Calculated properties

r2SCAN predicts that Ta at the Σ5 (310)[001] symmetric tilt grain boundary in bcc Mo (substituting for Mo, 6.37 solute atoms per nm²) (remark: the solute's site lies off the boundary plane) has a shortest Ta–Mo interatomic distance of 2.72 angstrom, a d_min(Ta-Ta) of 3.15 angstrom, a tantalum solute charge by Bader partitioning of 0.60 e and a normal expansion relative to the clean grain boundary of 0.11 angstrom.